Calculated properties

PBE+D3(BJ) run on triclinic GaIn2Se3 (No. 1), Sn replacing Ga (site 2 of 2), on 1 of 6 sublattice sites finished: energy of substitution = 1.2 eV
DFT (LDA) run on cubic SnBaO3 (No. 221), Cl replacing O, on 1 of 24 sublattice sites finished: energy of substitution = 3.6 eV
MACE-MPA-0 (machine-learned potential) run on hexagonal WNbS4 (No. 187), N replacing S (next to 3 W), on 1 of 16 sublattice sites (remark: doubtful: it includes the strain energy of another functional's geometry) finished: energy of substitution = 2.2 eV
DFT (PBE) run on monoclinic BiPO5 (No. 9), Ge replacing Bi, on 1 of 6 sublattice sites finished: energy of substitution = 1.5 eV
PET-MAD-S 1.6 (machine-learned potential) run on orthorhombic GaIn2AsSb2 (No. 31), Sn replacing As, on 1 of 4 sublattice sites finished: energy of substitution = 1.2 eV
r2SCAN+rVV10 run on Pt4SSe7 (Pm), In substituting for Pt (site 3 of 3), 1 in 8 finished: energy of substitution = -0.1 eV
SevenNet-0 (machine-learned potential) run on trigonal Hf2SSeTe2 (No. 156), I replacing S, on 1 of 4 sublattice sites (remark: doubtful: it includes the strain energy of another functional's geometry) finished: energy of substitution = 0.5 eV
DFT (PBEsol) run on Al2AsSb (P-4m2), Te substituting for As, 1 in 8 finished: energy of substitution = 0.9 eV
DFT (LDA) run on rhombohedral InScN2 (No. 166), Ge replacing N, biaxial ε∥ = +1.2% in (0001) ({111} in cubic indices), 1/14 substitution (remark: doubtful: it includes the strain energy of another functional's geometry) finished: energy of substitution = 5.2 eV
DFT (PBE) run on monoclinic HfSiO4 (No. 4), Fe replacing Si (site 1 of 2), on 1 of 4 sublattice sites (remark: doubtful: it includes the strain energy of another functional's geometry) finished: energy of substitution = 5.6 eV
DFT (PBEsol) run on hexagonal NbBaS3 (No. 194), Zr replacing Nb, on 1 of 6 sublattice sites finished: energy of substitution = -1.6 eV
PET-MAD-S 1.6 (machine-learned potential) run on 1T-TiS2 (No. 164), Sb replacing S, (0001)-oriented, in-plane biaxial strain of +1.5%, 1 of 18 sites doped (remark: doubtful: it includes the strain energy of another functional's geometry) finished: energy of substitution = 2.3 eV